A neutral vanadium vacancy (next to 8 Pd and 4 V) in Pd7V5 (No. 12) (36-atom cell, V-rich) was studied in PBEsol, where its defect formation energy equals 1.88 eV.

A neutral Te-on-Au antisite in AuLaBaTe3 (No. 63) (36-atom cell, from the pure elements) was studied in PBEsol, where its defect formation energy equals 1.49 eV.

A neutral Pt vacancy (site 2 of 5) in ordered PtSe1.4Te0.6 (No. 156) (45-atom cell, from the pure elements) was studied in r2SCAN+D3(BJ) (remark: doubtful), where its defect formation energy equals 2.36 eV.

Within r2SCAN, a neutral F vacancy (next to 2 Cd) in CsK2CdF5 (Immm) (36-atom cell, from the pure elements) is found to have a defect formation energy of 5.50 eV.

A neutral Al-on-In antisite in Hf9In2Al (P4/mmm) (24-atom cell, from the pure elements) was studied in optB88-vdW (remark: doubtful: it includes the strain energy of another functional's geometry), where its defect formation energy equals -0.43 eV.

Within r2SCAN+rVV10, a neutral Na interstitial in ordered Rb0.2Na0.8I (No. 12) (30-atom cell, from the pure elements) (remark: doubtful: it includes the strain energy of another functional's geometry) is found to have a defect formation energy of 1.99 eV.

Within PBEsol, a neutral Mg-on-Al antisite (next to 4 Al and 8 Li) in Al4MgLi3 (No. 115) (32-atom cell, from the pure elements) (remark: doubtful: it relaxed to a cell whose proportions differ from the given one's by over 8%) is found to have a defect formation energy of 0.18 eV.

A neutral Se vacancy in a sheet of ordered GaTe0.5Se0.5 (32-atom cell, from the pure elements) was studied in r2SCAN, where its defect formation energy equals 3.03 eV.

A neutral N-on-As antisite in B3NPAs (No. 8) (24-atom cell, from the pure elements) was studied in optB86b-vdW (remark: doubtful: it includes the strain energy of another functional's geometry), where its defect formation energy equals -0.97 eV.

A neutral As vacancy (site 1 of 2) in Ga2Al2PAs3 (Amm2) (32-atom cell, from the pure elements) was studied in HSE06 (remark: doubtful: it includes the strain energy of another functional's geometry), where its defect formation energy equals 3.95 eV.

Within vdW-DF3-opt1, a neutral W vacancy (site 3 of 3) in Ru3W3NbTa5 (No. 6) (24-atom cell, from the pure elements) (remark: doubtful: it includes the strain energy of another functional's geometry) is found to have a defect formation energy of 2.62 eV.

A neutral Hf-on-Zr antisite (site 2 of 3) in NbZr3HfN5 (No. 107) (50-atom cell, from the pure elements) was studied in PBEsol, where its defect formation energy equals 0.06 eV.